DFT results

| formula | system | theory | remark | lower limit of the common logarithm of the Pt(111)-to-SiO₂ uptake-rate ratio at 250 °C | upper limit of log10(R_Pt(111)/R_SiO₂) for uptake at 250 °C |
|---|---|---|---|---|---|
| bare Pt(111) vs. a-SiO₂ (4.1 OH/nm²) | initial uptake of MoCl5 after the inhibitor acetic acid (100 Pa; a layer with a one-molecule gap in each cell wherever it stays), precursor at 10 Pa | transition-state theory on r2SCAN+rVV10 (no better than guessing on published processes) | this method missed its lab check on sticking probabilities; first steps on ideal surfaces, not a film's selectivity; one patch of a glass that a learned potential made; the limits are for a further step that takes 1 s or no time; the slab has a lower form; this approach missed its lab check on selectivity | 3.8 | 6.4 |